DFT results

PdPtHg₂ [Cmcm, orthorhombic] | r2SCAN meta-GGA | magnetic moment per atom 0.00 μ_B/atom
NaCuO [I4/mmm, tetragonal] | r2SCAN meta-GGA | magnetic moment per atom 0.00 μ_B/atom